At the DFT (r2SCAN) level, an O atom (bonded to 2 Ga and 1 Zn; 3.29 Å from the defect) at an O vacancy (charge 0; the missing O was bonded to 2 Ga and 1 Zn; nearest metals Ga at 2.3 Å, Zn at 2.7 Å, Ga at 3.1 Å, Ga at 3.2 Å and Zn at 3.5 Å) in amorphous InGaZnO<sub>4</sub> (remark: such values missed their lab check; a learned potential made the glass; includes a lasting rearrangement of the glass) shows a quadrupole coupling C_Q of ¹⁷O of 5.86 MHz and a field-gradient asymmetry η of 0.35.